Calculated properties

Compound  Symmetry  System  Theory  Remark  Result  measured
Nb  -  slab model of the (110) surface, ~9 Å thick  PBE  -  unit-cell parameter a 3.307 Å; lattice parameter b 4.676 Å; mean nearest-neighbor separation 2.766 Å; thickness d from the bottommost to the topmost atom 6.811 Å  -
tetragonal Ba2 Fe1 Nb1 O6  P4/mmm  neutral O vacancy (next to 1 Fe and 1 Nb), cell size N_atoms = 30  PBEsol  not the ground state  average DOS within approximately ±0.4 eV of the Fermi level 0.235 states/eV per atom; spin polarization P close to the Fermi level -57.10 %; total magnetic moment per cell 11.03 Bohr magnetons; maximum local spin moment 3.285 Bohr magnetons  -
β-LiAl(110) slab  Fd-3m  20.2 Å thick film  PBE  -  workfunction 4.03 eV  -
Pt1 Se2  -  Sb incorporated on the Se sublattice in a sheet, dopant: Sb, 12.5%  LDA  -  average DOS within approximately ±0.4 eV of the Fermi level 0.381 states/eV per atom  -
Ru2CoNiAl4  R-3m  -  PBE  -  unit-cell parameter a 4.158 Å; c 20.35 Å  -
brookite TiO2  Pbca  (010) surface, 13.8 Å film  AM05  -  ionization energy 7.69 eV  TiO2 (phase not stated): ionisation energy 7.3 eV
Li2ZnGeO4  Pc  N substituting for O (site 3 of 4), 12.5% N  mBJ  -  theoretical energy gap between occupied and unoccupied states 3.474 eV  -
hexagonal Ca1 Cu1 P1(11-20) slab  P63/mmc  4.0 Å thick film  PBEsol  -  specific surface energy 1.21 J/m^2  -
monoclinic Al1 Ga1 N3 Y1  Cm  Zr incorporated on the Y sublattice (site 1 of 2), dopant: Zr, 16.7%  PBE  -  unit-cell parameter a 5.835 Å; lattice parameter b 10.28 Å; c 5.183 Å; mean dopant–neighbour distance over the 4 closest atoms 2.180 Å; change in average atomic volume -1.000 %  -
Pt5AgCu3Al3  P2/m  neutral Cu vacancy (next to 4 Al and 8 Pt), 24-atom cell  PBEsol  -  avg. 1NN radial relaxation around the defect (+ outward, − inward) -0.031 Å; maximum atomic displacement in the host lattice 0.122 Å  -
trigonal Hf3 S5 Se1  P3m1  neutral Hf self-interstitial, vs. pure elements, 36 atoms/cell  MACE-MPA-0+D3(BJ) (machine-learned potential)  -  E_f -1.84 eV  -
Sn3SiGe4  P-43m  -  r2SCAN  -  energy of mixing ΔE_mix (reference states: SiGe and SnGe, both in space group F-43m) 32.89 meV/atom  -
cubic Cs2 I6 Te1(111) slab  Fm-3m  20.1 Å thick film  r2SCAN  -  ionization energy 5.88 eV  -
rhombohedral Mo1 O6 V3  R3  -  PET-OMat-S (machine-learned potential)  doubtful: it relaxed to a cell whose proportions differ from the given one's by over 8%  volume 11.2 Å³ per atom  -
cubic Ce  Fm-3m  -  PW91  -  average DOS within approximately ±0.4 eV of the Fermi level 2.653 states/eV per atom  -
CaF2-type CoSi2(111) slab  -  9.2 Å thick film  r2SCAN  -  specific surface energy 1.74 J/m^2  -